DFT results

| Compound | Symmetry | Theory | Hole mass (harmonic mean over directions) [m_e] |
|---|---|---|---|
| Al5Ga3Sb8 | No. 8 | DFT-PBE | 0.077 |